Within DFT-r2SCAN, ZrO2 (P42/nmc) (tetragonal structure, in shear on (010) along [001], other stresses relaxed) is found to have an initial shear modulus of 27.7 GPa.
Within DFT-r2SCAN, CSi (F4̄3m, #216) (shear plane (111), shear direction [112̄], remaining stresses zero) is found to have an initial shear modulus of 166 GPa.
Al₂Pt (Fm3̄m, #225) (C1 fluorite lattice, fully relaxed shear along [100] on the (001) plane) was studied in DFT-r2SCAN, where its initial shear modulus equals 50 GPa.
Within DFT-r2SCAN, NTi (Fm3̄m, #225) (shear plane (001), shear direction [110], remaining stresses zero) is found to have an initial shear modulus of 184 GPa.
Within DFT-r2SCAN, C (Fd3̄m, #227) (shear plane (001), shear direction [110], remaining stresses zero) is found to have an initial shear modulus of 591 GPa.
Within DFT-r2SCAN, AlN (P6₃mc, #186) (wurtzite, (112̄2)[112̄3̄] shear, all other stress components relaxed) is found to have an initial shear modulus of 141 GPa.
Au (Fm-3m) (in shear on (110) along [1-10], other stresses relaxed) was studied in DFT-r2SCAN, where its initial shear modulus equals 10 GPa.
MgO (Fm3̄m, #225) (shear plane (001), shear direction [110], remaining stresses zero) was studied in DFT-r2SCAN, where its initial shear modulus equals 159 GPa.
AlAs (F-43m) (in shear on (111) along [1-10], other stresses relaxed) was studied in DFT-r2SCAN, where its initial shear modulus equals 36 GPa.